Simulation summary

Formula; Space group; Theory; Result
LaCu5; F-43m; r²SCAN; "minimum Cu–Cu interatomic distance 2.48 Å; nearest-neighbour La–Cu distance 2.97 Å"
CuK₂P₃S₉; P2₁/c, no. 14; r2SCAN+rVV10; enthalpy of formation -0.6 eV atom⁻¹